formula; space group; case; theory; lowest q = 0 optical phonon frequency ν_opt (minus sign if imaginary) [cm⁻¹]
InAlPAs; R3m; -1.5% biaxial strain in the (0001) plane; GFN1-xTB (tight binding); -25.49